First-principles data

When Sb2Te3 (#164) (under uniaxial strain of +3% in the [1-100] direction, other dimensions fixed) is calculated with CHGNet 0.3.0+D3(BJ) (machine-learned potential), the E_strain is 3.095 meV atom⁻¹ and the stress along the uniaxial loading direction (positive for tension) is 1.077 GPa. We ran CHGNet 0.3.0 (machine-learned potential) on IrCaNaH6 (#129) ((001)-plane biaxial strain: +1.6%) and found that its E_strain is 0.917 meV atom⁻¹ and its mean in-plane stress σ∥ (positive = tensile) is 0.860 GPa. We ran MACE-MPA-0 (machine-learned potential) on ordered Na0.5Li0.5VSe1.5S0.5 (#12) ((001)-plane biaxial strain: +3%) and found that its E_strain is 10.18 meV atom⁻¹ and its mean in-plane stress σ∥ (positive = tensile) is 2.776 GPa. When Bi5InSr2 (#65) (+4.5% shear deformation between [100] and [010]) is calculated with hybrid DFT (HSE06) (remark: doubtful), the E_strain is 6.036 meV atom⁻¹. When Ir6VSc (#123) (+2.25% shear deformation between [100] and [001]) is calculated with PET-OMat-S (machine-learned potential), the E_strain is 4.930 meV atom⁻¹ and the shear component of the stress tensor is 4.748 GPa. When BaKP (#216) ((110)-plane biaxial strain: +1.2%) is calculated with DFT (LDA), the E_strain is 1.422 meV atom⁻¹ and the mean in-plane stress σ∥ (positive = tensile) is 0.550 GPa. We ran DFT (PBEsol) on a two-dimensional structure of Sb2S3 (uniaxial strain of +1.6% parallel to the shortest primitive vector, no Poisson relaxation) and found that its E_strain is 1.472 meV atom⁻¹ and its uniaxial stress (tension positive) is 0.717 N/m. We ran rigid-ion Morse (force field) on Mg2GeO4 (I-42d) (+3% biaxial strain in the (001) plane) and found that its E_strain is 4.356 meV atom⁻¹ and its mean in-plane stress σ∥ (positive = tensile) is 2.118 GPa.